Simulation summary

Task: estimate the unimolecular rate theory on CCSD(T)//PBE0-D3(BJ) result for gaseous CH2CHCHCCH2 (10 Pa mixed with 100 Pa of N2) (remark: the same calculation in ωB97M-V missed its lab check on main-group rates; faster routes may be missing).
Answer: log10 of an upper bound on the summed rates of all one-step unimolecular decomposition channels in s⁻¹ at 100 °C -32.2, log10 of an upper bound on the summed rates of all one-step unimolecular decomposition channels in s⁻¹ at 200 °C -21.8, log10 of an upper bound on the summed rates of all one-step unimolecular decomposition channels in s⁻¹ at 300 °C -14.9, log10 of an upper bound on the summed rates of all one-step unimolecular decomposition channels in s⁻¹ at 400 °C -10.1 and minimum possible temperature for the overall single-step unimolecular decomposition rate to reach 0.01 s⁻¹ 680 °C

Q: What does unimolecular rate theory on ωB97M-V//PBE0-D3(BJ) give for gaseous CHCCHCHCHO (10 Pa mixed with 100 Pa of N2) (remark: this method missed its lab check on main-group rates; faster routes may be missing)?
A: The log10 of an upper bound on the summed rates of all one-step unimolecular decomposition channels in s⁻¹ at 100 °C is -30.5, the log10 of an upper bound on the summed rates of all one-step unimolecular decomposition channels in s⁻¹ at 200 °C is -20.5, the log10 of an upper bound on the summed rates of all one-step unimolecular decomposition channels in s⁻¹ at 300 °C is -13.9, the log10 of an upper bound on the summed rates of all one-step unimolecular decomposition channels in s⁻¹ at 400 °C is -9.2 and the minimum possible temperature for the overall single-step unimolecular decomposition rate to reach 0.01 s⁻¹ is 650 °C.

Q: What does unimolecular rate theory on ωB97M-V//PBE0-D3(BJ) give for gaseous MoO2I2 (10 Pa mixed with 100 Pa of N2) (remark: this method missed its lab check on main-group rates)?
A: The log10 of an upper bound on the summed rates of all one-step unimolecular decomposition channels in s⁻¹ at 100 °C is -19.9, the log10 of an upper bound on the summed rates of all one-step unimolecular decomposition channels in s⁻¹ at 200 °C is -12.8, the log10 of an upper bound on the summed rates of all one-step unimolecular decomposition channels in s⁻¹ at 300 °C is -8.4, the log10 of an upper bound on the summed rates of all one-step unimolecular decomposition channels in s⁻¹ at 400 °C is -5.3 and the minimum possible temperature for the overall single-step unimolecular decomposition rate to reach 0.01 s⁻¹ is 565 °C.

Task: estimate the unimolecular rate theory on PBE0-D3(BJ) result for gaseous CO (10 Pa mixed with 100 Pa of N2) (remark: the same calculation in ωB97M-V missed its lab check on main-group rates).
Answer: log10 of an upper bound on the summed rates of all one-step unimolecular decomposition channels in s⁻¹ at 100 °C -140.5, log10 of an upper bound on the summed rates of all one-step unimolecular decomposition channels in s⁻¹ at 200 °C -109.4, log10 of an upper bound on the summed rates of all one-step unimolecular decomposition channels in s⁻¹ at 300 °C -89.1 and log10 of an upper bound on the summed rates of all one-step unimolecular decomposition channels in s⁻¹ at 400 °C -74.9

Q: What does unimolecular rate theory on PBE0-D3(BJ) give for gaseous cyclo[C(CCH)CHCHCHCHCH] (10 Pa mixed with 100 Pa of N2) (remark: the same calculation in ωB97M-V missed its lab check on main-group rates; faster routes may be missing)?
A: The log10 of an upper bound on the summed rates of all one-step unimolecular decomposition channels in s⁻¹ at 100 °C is -46.8, the log10 of an upper bound on the summed rates of all one-step unimolecular decomposition channels in s⁻¹ at 200 °C is -33.2, the log10 of an upper bound on the summed rates of all one-step unimolecular decomposition channels in s⁻¹ at 300 °C is -24.3 and the log10 of an upper bound on the summed rates of all one-step unimolecular decomposition channels in s⁻¹ at 400 °C is -18.1.

Q: What does unimolecular rate theory on ωB97M(2)//PBE0-D3(BJ) give for gaseous MoO2F2 (10 Pa mixed with 100 Pa of N2) (remark: the same calculation in ωB97M-V missed its lab check on main-group rates)?
A: The log10 of an upper bound on the summed rates of all one-step unimolecular decomposition channels in s⁻¹ at 100 °C is -58.7, the log10 of an upper bound on the summed rates of all one-step unimolecular decomposition channels in s⁻¹ at 200 °C is -42.9, the log10 of an upper bound on the summed rates of all one-step unimolecular decomposition channels in s⁻¹ at 300 °C is -32.7 and the log10 of an upper bound on the summed rates of all one-step unimolecular decomposition channels in s⁻¹ at 400 °C is -25.7.

Task: estimate the unimolecular rate theory on ωB97M-V//PBE0-D3(BJ) result for gaseous SiF2(CH3)2 (10 Pa mixed with 100 Pa of N2) (remark: this method missed its lab check on main-group rates; faster routes may be missing).
Answer: log10 of an upper bound on the summed rates of all one-step unimolecular decomposition channels in s⁻¹ at 100 °C -37.2, log10 of an upper bound on the summed rates of all one-step unimolecular decomposition channels in s⁻¹ at 200 °C -26.2, log10 of an upper bound on the summed rates of all one-step unimolecular decomposition channels in s⁻¹ at 300 °C -18.9, log10 of an upper bound on the summed rates of all one-step unimolecular decomposition channels in s⁻¹ at 400 °C -13.5 and minimum possible temperature for the overall single-step unimolecular decomposition rate to reach 0.01 s⁻¹ 780 °C

Q: What does unimolecular rate theory on ωB97M-V//PBE0-D3(BJ) give for gaseous TiF4 (10 Pa mixed with 100 Pa of N2) (remark: this method missed its lab check on main-group rates)?
A: The log10 of an upper bound on the summed rates of all one-step unimolecular decomposition channels in s⁻¹ at 100 °C is -58.0, the log10 of an upper bound on the summed rates of all one-step unimolecular decomposition channels in s⁻¹ at 200 °C is -42.3, the log10 of an upper bound on the summed rates of all one-step unimolecular decomposition channels in s⁻¹ at 300 °C is -32.2 and the log10 of an upper bound on the summed rates of all one-step unimolecular decomposition channels in s⁻¹ at 400 °C is -25.2.